According to r2SCAN+rVV10, a (101)-oriented surface of orthorhombic Pr4N2Te3 in Pnma, No. 62 (terminated by 2 Te, with Te beneath, from the bulk band edges) (remark: 4f levels left out) has an electron affinity χ of 3.35 eV. According to HSE06 hybrid DFT, a random alloy of V1.25Fe0.75O3 in R-3c has a calculated band gap E_g of 1.95 eV. At the CCSD(T) embedded in RPA+ level, N hopping between interstitial positions in zinc oxide (ZnO) (singly positive, unpaired electrons: 2) (remark: this method missed its lab check) shows a migration energy E_m for 3D transport of 2.88 eV. According to r2SCAN meta-GGA, the Be_C–Be_C complex in cubic diamond (carbon) has a (+/0) donor level above the valence band of -0.03 eV, an acceptor ionization energy (0/-) of 0.81 eV and a (-/2-) double acceptor level above the valence band of 1.41 eV. According to r2SCAN meta-GGA, a (110)-oriented surface of cubic TmNi4In in F-43m, No. 216 (terminated by a half layer of Ni, with TmNi2In beneath) has a half the trace of the surface stress tensor (tensile positive) of 1.9 N/m. At the r2SCAN meta-GGA level, a randomly mixed alloy of ZnGa0.5Al1.5O4 in Fd-3m, No. 227 shows an average nearest-neighbor distance d(Al–O) of 1.92 Å and an average nearest-neighbor distance d(Ga–O) of 1.98 Å. At the HSE06 hybrid DFT level, a (001)-oriented surface of monoclinic SrMgP3O2N5 in P21/c, No. 14 (P-terminated, with 2 N beneath, from the bulk band edges) shows an ionisation energy of 6.29 eV. According to RPA+ on HSE06's orbitals, Va_Br^{0} in potassium bromide (KBr) (rock-salt, net charge 0, unpaired electrons: 1) (remark: this method missed its lab check) has a defect formation energy (DFE) w.r.t. one half of a free Br2 molecule of 4.65 eV. According to r2SCAN+rVV10, Va_Bi^{0} in rhombohedral Bi3Se4 in R-3m, No. 166 (site 3a at 0 0 0, Bi-rich) has a formation enthalpy of -1.04 eV. At the r2SCAN with HSE06 band edges level, Li_Ca in monoclinic Ca2Ge3O8 in C2/m, No. 12 (remark: further charges may be stable) shows an acceptor ionization energy (0/-) of 1.58 eV and a (0/-) acceptor level below the conduction band of 3.48 eV. According to r2SCAN meta-GGA, a (101)-oriented surface of tetragonal Al2MoO6 in P42/mnm, No. 136 (O-terminated, with Al, O, O and Mo beneath) has a specific surface energy of 1.12 J m-2. At the r2SCAN meta-GGA level, Va_In^{0} in tetragonal indium (In) in I4/mmm, No. 139 (In-rich) shows a formation enthalpy of 0.12 eV. When In (I4/mmm) is measured, the vacancy formation energy is 0.54 eV (positron annihilation angular correlation). According to r2SCAN meta-GGA, a (103)-oriented surface of tetragonal SrPt2Al2 in I4/mmm, No. 139 (Al-terminated, with Pt beneath) has a half the trace of the surface stress tensor (tensile positive) of 0.7 N/m. According to r2SCAN meta-GGA, a (110)-oriented surface of tetragonal CuAlGeS4 in I-4, No. 82 (terminated by a half layer of GeS2, with CuAlS2 beneath) has an occupied surface-state energy referenced to the valence band top of 0.18 eV, an onset of empty surface states below the bulk CB edge of 0.11 eV and a half the trace of the surface stress tensor (tensile positive) of 1.6 N/m. At the r2SCAN with HSE06 band edges level, F_O in LuAG (LuAG) (in the growth that favours it most) (remark: further charges may be stable) shows a defect formation enthalpy with the Fermi energy at midgap of -0.56 eV. At the r2SCAN+U level, a (001)-oriented surface of double perovskite Mn2CrSbO6 (terminated by a half layer of Mn2O2, with 2 O beneath, from the bulk band edges) shows an electron affinity χ of 3.04 eV.